First-principles data

triclinic Ag2HPS4 [P1], Ge substituting for P, sublattice concentration 1/4 by PBEsol → calculated largest eigenvalue gap in the neighborhood of the Fermi level 1.703 eV, calculated ε(lowest unoccupied) − ε(highest occupied) 0.000 eV
cubic AuSnBi [F-43m] by vdW-DF3-opt2 → average band velocity magnitude at E_F 7.704 10⁵ m/s
monoclinic ordered MoSi0.5Ge1.5 [Cm], (010)-oriented surface, film thickness 9.8 Å by PBEsol → surface energy per unit area 2.37 J/m2
YPo [Fm-3m] by HSE06 → near-Fermi-level density of states (DOS, window half-width ≈ 0.2 eV) 0.584 states/eV per atom, average band velocity magnitude at E_F 7.950 10⁵ m/s
NbO-type WN, (110)-oriented surface, film thickness 12.5 Å by HSE06 → near-Fermi-level density of states (DOS, window half-width ≈ 0.2 eV) 0.330 states/eV per atom
orthorhombic MoNiSi [Pnma], (010)-oriented surface, film thickness 9.0 Å by r²SCAN → near-Fermi-level density of states (DOS, window half-width ≈ 0.2 eV) 0.570 states/eV per atom
tetragonal Ba2ZnAl7 [P-4m2], neutral Al self-interstitial, supercell size: 40 atoms by r²SCAN → near-Fermi-level density of states (DOS, window half-width ≈ 0.4 eV) 0.272 states/eV per atom
CuFeSb, (11-20) thin film, thickness ~8 Å, Ag replacing the outermost Cu atoms by HSE06 → calculated VBM–CBM gap 0.00 eV
orthorhombic Ag5Se2S [Imm2], (100)-oriented surface, film thickness 8.8 Å by PBEsol (remark: doubtful: the cells may differ in a second way, such as a distortion that only some of them made, so their differences needn't come from the stated change) → E_vac − E_F 5.28 eV
cubic TiFeIrGa [F-43m] by HISS → calculated largest eigenvalue gap in the neighborhood of the Fermi level 1.914 eV, calculated ε(lowest unoccupied) − ε(highest occupied) 1.914 eV
HfTiPt2Se8, 2D slab by PBEsol → E_vac − E_VBM 5.31 eV
Cs10AgAuO4Te2 [I4/mmm] by rMS-RPBEl (remark: doubtful: it includes the strain energy of another functional's geometry) → enthalpy of formation -0.92 eV atom⁻¹